Calculated properties

βII-Li<sub>2</sub>ZnSiO<sub>4</sub>
functional: DFT-r2SCAN
isochoric specific heat at 298 K: 0.785 J/(g K)